Crystal; System; Functional; Remark; Result
near-interface Si dangling bond backed by three Si, HfSiO₄ on Si(001); 0.5 Å into the Si from interface 2, the lower (001) face of Si against HfSiO4, total charge 0, reaction: Si• + H2O → Si-OH + H; LC-ωPBE; "one path at one site in one model; the released atom ends up bonded, not free; an end point may not be fully relaxed; more than one step, with one saddle converged; not checked against measurements"; energy at the top of the minimum-energy path relative to the unreacted neutral dangling bond and isolated H₂O 0.97 eV
threefold-coordinated Ga atom with one dangling bond and three As neighbours, near the interface between HfO₂ and GaAs(110); 1.0 Å into the GaAs from interface 1, the upper (110) face of GaAs against HfO2, total charge 0, reaction: Ga• + H2O → Ga-OH + H; r²SCAN+rVV10; "one path at one site in one model; the released atom ends up bonded, not free; may include a change elsewhere in the stack; not checked against measurements"; "energy at the top of the minimum-energy path relative to the unreacted neutral dangling bond and isolated H₂O 0.35 eV; formation energy of the final state from the neutral dangling bond and gas-phase H₂O -0.79 eV"